Calculated properties

Compound	Space group	Theory	Result
MgB<sub>2</sub>	Cmmm	r²SCAN	α²F-weighted log-average phonon energy from r2SCAN 47.4 meV; r2SCAN London penetration depth λ<sub>L</sub> in the clean limit 42 nm; r2SCAN superconducting coherence length in the clean limit 258 nm; r2SCAN superconducting gap anisotropy on the Fermi surface 70 %; λ<sub>ep</sub>⟨(ħω)²⟩ with the r²SCAN functional 1873 meV²
Ho<sub>4</sub>Sb<sub>3</sub>	I4/mmm	r²SCAN	α²F-weighted log-average phonon energy from r2SCAN 10.0 meV; r2SCAN London penetration depth λ<sub>L</sub> in the clean limit 95 nm; r2SCAN superconducting coherence length in the clean limit 1619 nm; λ<sub>ep</sub>⟨(ħω)²⟩ with the r²SCAN functional 54 meV²
Mg3B4O	R-3m	r²SCAN	α²F-weighted log-average phonon energy from r2SCAN 60.9 meV; r2SCAN London penetration depth λ<sub>L</sub> in the clean limit 53 nm; r2SCAN superconducting coherence length in the clean limit 31 nm; r2SCAN superconducting gap anisotropy on the Fermi surface 151 %; λ<sub>ep</sub>⟨(ħω)²⟩ with the r²SCAN functional 3110 meV²
Sc5O4	P-3m1	r²SCAN	α²F-weighted log-average phonon energy from r2SCAN 22.6 meV; intrinsic London penetration depth 81 nm; r2SCAN superconducting coherence length in the clean limit 21 nm; r2SCAN superconducting gap anisotropy on the Fermi surface 78 %; λ<sub>ep</sub>⟨(ħω)²⟩ with the r²SCAN functional 665 meV²
Ra<sub>4</sub>Pb<sub>3</sub>Sn	Pmm2	r²SCAN	α²F-weighted log-average phonon energy from r2SCAN 6.5 meV; electron–phonon coupling constant times mean square phonon energy 12 meV²
SrPt<sub>2</sub>Si	R-3m	r²SCAN	α²F-weighted log-average phonon energy from r2SCAN 12.4 meV; r2SCAN London penetration depth λ<sub>L</sub> in the clean limit 40 nm; r2SCAN superconducting coherence length in the clean limit 487 nm; r2SCAN superconducting gap anisotropy on the Fermi surface 39 %; λ<sub>ep</sub>⟨(ħω)²⟩ with the r²SCAN functional 172 meV²
BaAu<sub>2</sub>Ge<sub>2</sub>	I4/mmm	r²SCAN	α²F-weighted log-average phonon energy from r2SCAN 6.3 meV; r2SCAN London penetration depth λ<sub>L</sub> in the clean limit 50 nm; r2SCAN superconducting coherence length in the clean limit 304 nm; r2SCAN superconducting gap anisotropy on the Fermi surface 43 %; λ<sub>ep</sub>⟨(ħω)²⟩ with the r²SCAN functional 79 meV²
BeNbTe	Cmcm	r²SCAN	α²F-weighted log-average phonon energy from r2SCAN 15.8 meV; r2SCAN London penetration depth λ<sub>L</sub> in the clean limit 71 nm; r2SCAN superconducting coherence length in the clean limit 60 nm; r2SCAN superconducting gap anisotropy on the Fermi surface 77 %; λ<sub>ep</sub>⟨(ħω)²⟩ with the r²SCAN functional 488 meV²
PdH	Pbam	r²SCAN	α²F-weighted log-average phonon energy from r2SCAN 30.7 meV; r2SCAN London penetration depth λ<sub>L</sub> in the clean limit 48 nm; r2SCAN superconducting coherence length in the clean limit 5522 nm; λ<sub>ep</sub>⟨(ħω)²⟩ with the r²SCAN functional 1935 meV²
Sc<sub>3</sub>Zr<sub>5</sub>N<sub>8</sub>	R-3m	r²SCAN	α²F-weighted log-average phonon energy from r2SCAN 32.0 meV; r2SCAN London penetration depth λ<sub>L</sub> in the clean limit 45 nm; r2SCAN superconducting coherence length in the clean limit 91 nm; r2SCAN superconducting gap anisotropy on the Fermi surface 59 %; λ<sub>ep</sub>⟨(ħω)²⟩ with the r²SCAN functional 1073 meV²
Hf6Se2S	P-3m1	r²SCAN	α²F-weighted log-average phonon energy from r2SCAN 13.3 meV; electron–phonon coupling constant times mean square phonon energy 77 meV²
HoYRu2B4	Pmn21	r²SCAN	α²F-weighted log-average phonon energy from r2SCAN 25.1 meV; r2SCAN London penetration depth λ<sub>L</sub> in the clean limit 139 nm; r2SCAN superconducting coherence length in the clean limit 4 nm; r2SCAN superconducting gap anisotropy on the Fermi surface 46 %; λ<sub>ep</sub>⟨(ħω)²⟩ with the r²SCAN functional 1617 meV²; thermodynamic critical magnetic field at 0 K 390 mT
TmZnGa	P63mc	r²SCAN	α²F-weighted log-average phonon energy from r2SCAN 15.2 meV; λ<sub>ep</sub>⟨(ħω)²⟩ with the r²SCAN functional 30 meV²
CaLa<sub>2</sub>Si<sub>2</sub>S<sub>2</sub>	R-3m	r²SCAN	α²F-weighted log-average phonon energy from r2SCAN 23.1 meV; r2SCAN London penetration depth λ<sub>L</sub> in the clean limit 65 nm; r2SCAN superconducting coherence length in the clean limit 551 nm; r2SCAN superconducting gap anisotropy on the Fermi surface 49 %; λ<sub>ep</sub>⟨(ħω)²⟩ with the r²SCAN functional 451 meV²
Hf6Te2S	P-3m1	r²SCAN	α²F-weighted log-average phonon energy from r2SCAN 11.1 meV; electron–phonon coupling constant times mean square phonon energy 36 meV²
HfTa<sub>3</sub>Nb<sub>4</sub>	Im-3m	r²SCAN	α²F-weighted log-average phonon energy from r2SCAN 11.6 meV; r2SCAN London penetration depth λ<sub>L</sub> in the clean limit 40 nm; r2SCAN superconducting coherence length in the clean limit 16 nm; r2SCAN superconducting gap anisotropy on the Fermi surface 19 %; λ<sub>ep</sub>⟨(ħω)²⟩ with the r²SCAN functional 285 meV²; depairing current density J<sub>d</sub> of the defect-free crystal 397 MA/cm²
Sc<sub>3</sub>O<sub>2</sub>N	P-3m1	r²SCAN	α²F-weighted log-average phonon energy from r2SCAN 33.8 meV; r2SCAN London penetration depth λ<sub>L</sub> in the clean limit 39 nm; r2SCAN superconducting coherence length in the clean limit 112 nm; r2SCAN superconducting gap anisotropy on the Fermi surface 52 %; λ<sub>ep</sub>⟨(ħω)²⟩ with the r²SCAN functional 874 meV²; depairing current density J<sub>d</sub> of the defect-free crystal 61 MA/cm²
HfTaNb<sub>2</sub>C<sub>3</sub>N	P4/mmm	r²SCAN	α²F-weighted log-average phonon energy from r2SCAN 21.9 meV; intrinsic London penetration depth 41 nm; r2SCAN superconducting coherence length in the clean limit 24 nm; r2SCAN superconducting gap anisotropy on the Fermi surface 30 %; λ<sub>ep</sub>⟨(ħω)²⟩ with the r²SCAN functional 1470 meV²
Ir<sub>3</sub>Si<sub>2</sub>	P-3m1	r²SCAN	α²F-weighted log-average phonon energy from r2SCAN 16.5 meV; λ<sub>ep</sub>⟨(ħω)²⟩ with the r²SCAN functional 113 meV²
ScTa4C4	I4/m	r²SCAN	α²F-weighted log-average phonon energy from r2SCAN 29.0 meV; λ<sub>ep</sub>⟨(ħω)²⟩ with the r²SCAN functional 434 meV²
PdSbAs	P213	r²SCAN	α²F-weighted log-average phonon energy from r2SCAN 14.2 meV; λ<sub>ep</sub>⟨(ħω)²⟩ with the r²SCAN functional 79 meV²
ZrB12	Fm-3m	r²SCAN	α²F-weighted log-average phonon energy from r2SCAN 20.3 meV; r2SCAN London penetration depth λ<sub>L</sub> in the clean limit 39 nm; r2SCAN superconducting coherence length in the clean limit 180 nm; r2SCAN superconducting gap anisotropy on the Fermi surface 11 %; λ<sub>ep</sub>⟨(ħω)²⟩ with the r²SCAN functional 1259 meV²
Nd<sub>7</sub>Th	Fm-3m	r²SCAN	α²F-weighted log-average phonon energy from r2SCAN 7.4 meV; r2SCAN London penetration depth λ<sub>L</sub> in the clean limit 72 nm; r2SCAN superconducting coherence length in the clean limit 40 nm; r2SCAN superconducting gap anisotropy on the Fermi surface 22 %; λ<sub>ep</sub>⟨(ħω)²⟩ with the r²SCAN functional 74 meV²
BaAl<sub>2</sub>Ge<sub>2</sub>	I4/mmm	r²SCAN	α²F-weighted log-average phonon energy from r2SCAN 12.7 meV; λ<sub>ep</sub>⟨(ħω)²⟩ with the r²SCAN functional 123 meV²
Y<sub>2</sub>Sc<sub>3</sub>Se<sub>5</sub>	R-3m	r²SCAN	α²F-weighted log-average phonon energy from r2SCAN 10.4 meV; r2SCAN London penetration depth λ<sub>L</sub> in the clean limit 52 nm; r2SCAN superconducting coherence length in the clean limit 46 nm; r2SCAN superconducting gap anisotropy on the Fermi surface 57 %; λ<sub>ep</sub>⟨(ħω)²⟩ with the r²SCAN functional 182 meV²
Ba<sub>4</sub>IrPt	R-3m	r²SCAN	α²F-weighted log-average phonon energy from r2SCAN 4.5 meV; electron–phonon coupling constant times mean square phonon energy 8 meV²
TaNb<sub>4</sub>Cd<sub>5</sub>	Amm2	r²SCAN	α²F-weighted log-average phonon energy from r2SCAN 11.9 meV; r2SCAN London penetration depth λ<sub>L</sub> in the clean limit 59 nm; r2SCAN superconducting coherence length in the clean limit 68 nm; r2SCAN superconducting gap anisotropy on the Fermi surface 81 %; λ<sub>ep</sub>⟨(ħω)²⟩ with the r²SCAN functional 188 meV²; depairing current density J<sub>d</sub> of the defect-free crystal 43 MA/cm²
ScHf<sub>3</sub>C<sub>4</sub>	Pm-3m	r²SCAN	α²F-weighted log-average phonon energy from r2SCAN 39.6 meV; λ<sub>ep</sub>⟨(ħω)²⟩ with the r²SCAN functional 638 meV²
ThB<sub>12</sub>	Fm-3m	r²SCAN	α²F-weighted log-average phonon energy from r2SCAN 55.2 meV; λ<sub>ep</sub>⟨(ħω)²⟩ with the r²SCAN functional 1409 meV²
Ti2Cu2Be15	R-3m	r²SCAN	α²F-weighted log-average phonon energy from r2SCAN 39.7 meV; λ<sub>ep</sub>⟨(ħω)²⟩ with the r²SCAN functional 702 meV²
Zr<sub>6</sub>TaN<sub>8</sub>	Fm-3m	r²SCAN	α²F-weighted log-average phonon energy from r2SCAN 30.9 meV; r2SCAN London penetration depth λ<sub>L</sub> in the clean limit 50 nm; r2SCAN superconducting coherence length in the clean limit 57 nm; r2SCAN superconducting gap anisotropy on the Fermi surface 30 %; λ<sub>ep</sub>⟨(ħω)²⟩ with the r²SCAN functional 1203 meV²
PdCdAs	I4/mmm	r²SCAN	α²F-weighted log-average phonon energy from r2SCAN 11.5 meV; λ<sub>ep</sub>⟨(ħω)²⟩ with the r²SCAN functional 71 meV²